HISS gives a (110) film of Zr3NbPd2 (approx. thickness: 10 Å, orientation: {110} (parent cubic basis), substitution: Cu for outermost Pd) a calculated band gap of 0.0 eV.